Computed values

crystal & symmetry & system & method & remark & result \\
\hline
thermal ALD of Ru on Ru(0001) from Ru(dmpd)2, then O2, then H2 & - & doses: 10 Pa for 2 s then 100 Pa for 10 s then 100 Pa for 10 s, with 5 s purges, dmpd: 2,4-dimethylpentadienyl & a mean-field microkinetic model on r2SCAN+rVV10//rev-vdW-DF2 (worse than guessing on published processes) & this model missed its lab check; the model has no sink for the precursor's carbon, so any that stays limits growth & lower bound of the atomic layer deposition temperature window, scanned over 50–400 °C 250 °C \\
wurtzite GaN & P63mc & Cd on Ga's site next to Si on Ga's site, net spin 1 μB at charge +1 and 0 μB at charge 0 & DD-r2SCAN & - & mass-weighted atomic displacement between the relaxed +1 and 0 charge states 1.57 amu^½ Å; largest atomic displacement between the +1 and 0 charge states 0.09 Å \\
a-SiO2 (4.1 OH/nm²) & - & reaction OH* + imidazole → N2C3H3* + H2O, in-plane cell area 1.45 nm², pressure of the gas 10 Pa & transition-state theory on r2SCAN+rVV10 & this method missed its lab check on sticking probabilities; one patch of a glass that a learned potential made; the reference surface relaxed to a lower form; the slab has a lower form & log10(k_rev/s⁻¹) at 250 °C 8.1; decadic logarithm of the reaction probability per incident molecule at 250 °C -13.1 \\
MoH2(cyclo[CCHCHCHCH])Cp adsorbed on Mo(110) & - & - & r2SCAN+rVV10//rev-vdW-DF2 & the same calculation in rev-vdW-DF2 missed its lab check & energy of formation from Mo(s), CH4(g) and H2(g) 8.11 eV \\
isolated system of one neutral rhodium atom and one neutral platinum atom & - & lowest-energy state found, with respect to the isolated atoms & scalar-relativistic r2SCAN & not checked against measurements; lacks spin-orbit coupling, which matters here & two-body interaction energy at 1.1 Å separation 155.1 eV; two-body interaction energy at 1.2 Å separation 96.26 eV; two-body interaction energy at 1.3 Å separation 59.85 eV; two-body interaction energy at 1.4 Å separation 35.82 eV; two-body interaction energy at 1.5 Å separation 20.70 eV; two-body interaction energy at 1.6 Å separation 11.18 eV \\
diamond cubic Si & Fd-3m & Zn on Si's site, charge 0, spin 1, about C3v symmetry, nucleus: Si with 4 Si at 2.35 to 2.36 Å, 6.01 Å from the atom with the most spin, mean of 3 alike & DD-PBE0 on HSE06 geometries & the ground state is unsure; sensitive to the k-mesh; the isotropic part lacks core polarization & Fermi-contact hyperfine coupling a for silicon-29 -3.28 MHz; anisotropic HF interaction constant b for ²⁹Si (defined by A∥ = a + 2b) -1.62 MHz \\
substitutional Ag at the Ir site 2.3 Å below the Al/Ir-terminated IrAl(110) surface & - & - & rev-vdW-DF2 & - & z(Ag) − z(top atoms of clean surface) -2.22 Å; Ag displacement from the ideal lattice site 0.13 Å; Ag–Al nearest-neighbour distance 2.66 Å; Ag–Ir nearest-neighbour distance 2.92 Å; Ag Bader charge -0.68 e; maximum host-atom displacement 0.20 Å \\
acid dissociation [Pt(OH)3(H2O)]⁻ ⇌ [Pt(OH)4]²⁻ + H⁺ in aqueous solution & - & - & PBE0-D3(BJ)/SMD//B3LYP-D4 with 12 explicit outer waters & the same calculation in ωB97M-V/SMD missed its lab check; the method's mean absolute error on like measurements is 2.2 log units & pKa (25 °C) 8.7 \\